First-principles data

When a sheet of ZrSn2S2Se4 is calculated with DFT-LDA (remark: doubtful), the CBM depth below vacuum is 5.93 eV.
We ran HISS on a (110) slab of RbScO2 (thickness ≈ 10 Å, indices referred to the ordered cell, Na substituted for the outermost Rb) and found that its CBM depth below vacuum is 1.50 eV.
When CsVSSe2(010) surface (P-1) (13.1-Å-thick slab) is calculated with HSE12 (remark: doubtful: this k-mesh is coarse for a metal), the CBM depth below vacuum is 2.42 eV.
We ran r²SCAN on BeCd2SeTe2(010) surface (Imm2) (6.4-Å-thick slab) and found that its CBM depth below vacuum is 3.84 eV.
We ran GGA-PBEsol on the (11-20) surface of HgZn3STe3 (P3m1) (4.2 Å film) and found that its CBM depth below vacuum is 3.22 eV.
We ran r²SCAN on the (11-20) surface of InGa4P2Sb3 (R3m) (6.3 Å film) and found that its CBM depth below vacuum is 4.62 eV.
When the point defect Ge(As) in a sheet of AsP (12.5% Ge-doped) is calculated with HSE, the CBM depth below vacuum is 4.64 eV.
When Al5PAsSb3(100) surface (Imm2) (8.4-Å-thick slab) is calculated with HSE, the CBM depth below vacuum is 4.03 eV.
We ran GGA-PBEsol on a (11-20) slab of SrCuAs (~8 Å thick, indexed on the ordered crystal's axes) and found that its CBM depth below vacuum is 3.06 eV.
When a (11-20) slab of HgGeS (thickness ~9 Å, Si replacing the outermost Ge atoms) is calculated with r²SCAN, the CBM depth below vacuum is 4.61 eV.
When a two-dimensional structure of Hf3Zr2S8Te2 (Cm) (1-layer slab) is calculated with r²SCAN+D3(BJ), the CBM depth below vacuum is 5.03 eV.
We ran GGA-PBEsol on a (110) slab of silicon (Si) (P21/m) (H-terminated 9.7 Å slab) and found that its CBM depth below vacuum is 3.71 eV.
When a sheet of Bi2Sb2S3Te3 (P2/m) (1 layer) is calculated with r²SCAN+D3(BJ), the CBM depth below vacuum is 4.84 eV.
We ran r²SCAN on the (100) surface of Cs2PbCl2Br2 (I4/mmm) (14.0 Å film) and found that its CBM depth below vacuum is 2.29 eV.
We ran HSE on Ba4SiCl4(110) surface (C2/m) (13.2-Å-thick slab) and found that its CBM depth below vacuum is 1.82 eV.
When BaZnCl4(001) surface (Pbcn) (6.8-Å-thick slab) is calculated with r²SCAN, the CBM depth below vacuum is 2.63 eV.
We ran r²SCAN on the point defect I(Se) in a sheet of ordered GaSe0.5S0.5 (substituted fraction x = 1/8) (remark: doubtful) and found that its CBM depth below vacuum is 4.08 eV.
We ran GGA-PBEsol on InGaTe(11-20) surface (P3m1) (4.2-Å-thick slab) and found that its CBM depth below vacuum is 4.18 eV.
We ran r²SCAN+D3(BJ) on MgZnSi2O6(001) surface (C2/c) (7.4-Å-thick slab) and found that its CBM depth below vacuum is 3.28 eV.
When a two-dimensional structure of CBiO3 (R-3m) (2L) is calculated with r²SCAN+rVV10, the CBM depth below vacuum is 3.01 eV.
We ran r²SCAN+SOC on Ba2SrSeO6(110) surface (Fm-3m) (8.8-Å-thick slab) and found that its CBM depth below vacuum is 2.70 eV.
When the (100) surface of Ag2Ga2SSe3 (C2) (5.4 Å film) is calculated with r²SCAN, the CBM depth below vacuum is 4.42 eV.
When a (101) slab of actinium oxybromide (AcOBr) (P4/nmm) (11.1-Å-thick slab) is calculated with DFT-LDA, the CBM depth below vacuum is 1.47 eV.
When BaBePH(11-20) surface (P3m1) (6.0-Å-thick slab) is calculated with HISS, the CBM depth below vacuum is 2.16 eV.